First-principles data

MoF6 adsorbed on a full inhibitor layer of butanethiol (bound by BuSH → C4H9S* + ½ H2; 5.9 per nm²) on clean molybdenum (110) surface (1.54 nm² supercell, gas pressure 10 Pa) was studied in transition-state theory on optB88-vdW//r²SCAN+rVV10 (remark: not checked against measurements; each molecule is taken to wait as the bound ion; the adsorbed precursor is ionized, so this holds only at about one per cell; with estimated vibrations), where its log10 of the equilibrium fractional coverage by the intact molecule, ignoring reactions (400 °C) equals -1.6.